Simulation summary

| crystal | space group | case | method | remark | result |
|---|---|---|---|---|---|
| Ru₃CrSc₂ | P6₃/mmc | - | r2SCAN + SOC | - | orbital moments (spins along c, Sc) -0.005 μB; orbital moments (spins along c, Cr) -0.021 μB; orbital moments (spins along a, Sc) -0.005 μB; orbital moments (spins along a, Cr) -0.002 μB |
| TbOsB4 | Pbam | - | r²SCAN | - | field gradient Vzz (Os) 7.10 ×10²¹ V/m²; field gradient's asymmetry (Os) 0.47; quadrupole coupling size (Os) 148 MHz; highest NQR line (Os) 76.5 MHz |
| Zn₂Sr₂O₂TeS | P3m1 | - | HSE06 + SOC | - | undoped conductivity over relaxation time (a, 600 K) 1.8e-05 ×10¹⁸ per Ω m s; undoped conductivity over relaxation time (c, 600 K) 2.6e-06 ×10¹⁸ per Ω m s |
| C19H16AuClN2 | Cc | 197Au Mössbauer spectrum | r2SCAN+rVV10 | - | quadrupole splitting (Au) -6.70 mm/s; field gradient Vzz (Au) -63.1 ×10²¹ V/m²; field gradient's asymmetry (Au) 0.08 |
| PtNbZr₂ | P4/mmm | - | r²SCAN | - | field gradient Vzz (Pt) 29.8 ×10²¹ V/m²; field gradient's asymmetry (Pt) 0.00 |
| BiAu₂Na₄Sb | Amm2 | - | r2SCAN+rVV10 | - | field gradient Vzz (Au) -37.6 ×10²¹ V/m²; field gradient's asymmetry (Au) 0.61; quadrupole coupling size (Au) 497 MHz; highest NQR line (Au) 264 MHz |
| PdMgSrBa | R3m | - | r2SCAN+rVV10 | - | plasma frequency 2.41 eV; rms Fermi velocity 4.37 ×10⁵ m/s; resistivity times mean free path 41.2 ×10⁻¹⁶ Ω m²; lowest plasma frequency 1.24 eV; highest plasma frequency 2.82 eV; resistivity times mean free path along best axis 31.9 ×10⁻¹⁶ Ω m² |
| LiBO₂ (lithium metaborate) | I4̄2d | boron self-interstitial (Bᵢ), growth conditions giving the lowest defect formation energy | r2SCAN with HSE06 band edges | further charges may be stable | formation energy with Fermi level in mid gap 4.90 eV |
| Pt₃Co | Pmmm | - | r²SCAN | - | field gradient's asymmetry (Co) 0.06 |
| Cu₃Rb₂Br₈ | P1̄ | - | r2SCAN+rVV10 | - | magnetic moment 0.00 μB per atom |
| MgCdO2 | R3m | Ni on Mg's site | r2SCAN with HSE06 band edges | further charges may be stable | classical barrier to nonradiative capture (hole capture at charge 0) 0.18 eV; emission peak if radiative (hole capture at charge 0) 0.71 eV |
| FeCuRb₂Cl₆ | Fm3̄m | - | r2SCAN + SOC | - | orbital moments (spins along c, Fe) 0.039 μB; orbital moments (spins along a, Fe) 0.040 μB |
| SnCa₂N | P2₁/m | - | r²SCAN | - | plasma frequency 3.00 eV; rms Fermi velocity 7.16 ×10⁵ m/s; resistivity times mean free path 43.4 ×10⁻¹⁶ Ω m²; lowest plasma frequency 0.20 eV; highest plasma frequency 4.42 eV; resistivity times mean free path along best axis 20.6 ×10⁻¹⁶ Ω m² |
| Zr (0001)/BP (111)B interface | - | - | r2SCAN+rVV10 | this method failed a lab check: work of separation | work of separation 3.70 J/m² |
| MnZnGe | I4/mmm | - | r2SCAN + SOC | - | orbital moments (spins along [114], Mn) 0.010 μB; orbital moments (spins along [1 1 −0.05], Mn) 0.013 μB |
| Co₂ZrSc | P4/mmm | - | r2SCAN + SOC | - | magnetic anisotropy constant 0.11 MJ/m³; magnetic anisotropy energy 0.021 meV per magnetic atom; magnetic anisotropy field 1.2 T |
| MnCoP₂O₇ | P1 | T/K = 300 | r2SCAN+U | - | heat capacity weighted anharmonic linewidth percent of frequency 5.1 |
| Pt₃Fe₂Ti | Pmmm | - | r2SCAN + SOC | - | orbital moments (spins along b, Fe) 0.065 μB; orbital moments (spins along a, Ti) -0.027 μB; orbital moments (spins along a, Fe) 0.064 μB |
| Bi (0001) coating on Sr-terminated SrMoO₃ (001) | - | - | r2SCAN+rVV10 | - | spacing 3.21 Å |
| C12H20AuN3Se | P-1 | - | r2SCAN+rVV10 | - | field gradient Vzz (Au) -69.4 ×10²¹ V/m²; field gradient's asymmetry (Au) 0.19; quadrupole coupling size (Au) 918 MHz; highest NQR line (Au) 462 MHz |
| Cr₂AgYO₈ | I4̄m2 | - | r²SCAN | - | rms displacement at 298 K (O, c) 0.109 Å; rms displacement at 298 K (O, perpendicular to c) 0.129 Å |
| M-holmium tantalate | - | holmium-site magnesium (MgHo) | r2SCAN with HSE06 band edges | - | emission width at 300 K (electron capture at charge 0) 0.71 eV |
| V₂BaP₂ | I4/mmm | - | r²SCAN | - | Neel temperature 233 K; fastest magnon speed 110 km/s |
| ZnPtY₂ | Amm2 | - | r²SCAN | - | field gradient Vzz (Pt) 22.0 ×10²¹ V/m²; field gradient's asymmetry (Pt) 0.66 |